We ran PBE on In2O3 (Pnma) and found that its formation energy is -1.31 eV/atom. As measured, In2O3 (cubic, Ia-3) has a formation enthalpy of -925.79 kJ/mol (298.15 K).
We ran PBE on a two-dimensional (2D) nanosheet of CuCoSeTe (remark: doubtful) and found that its formation energy is -0.04 eV/atom.
We ran PBEsol on SrTiO3 (P63/mmc) and found that its formation energy is -3.21 eV/atom. In the lab, SrTiO3 (cubic, Pm-3m) shows a formation enthalpy of -1684 kJ/mol, or -3.491 eV/atom.
When WC-type molybdenum mononitride (P-6m2) is calculated with LDA, the formation energy is -0.96 eV/atom. Experiment gives MoN (phase not stated) a formation enthalpy of -70 kJ/mol.
When HfTiO2 (P321) is calculated with LDA (remark: doubtful: it includes the strain energy of another functional's geometry), the formation energy is -3.03 eV/atom.
When SnGe5N8 (Pm) is calculated with PET-MAD-S 1.6 (machine-learned potential), the formation energy is -0.08 eV/atom.
We ran PBE on InNiSb (Pna21) and found that its formation energy is -0.08 eV/atom.
When BaReH9 (P63/mmc) is calculated with PET-OMat-S+D3(BJ) (machine-learned potential), the formation energy is -0.33 eV/atom.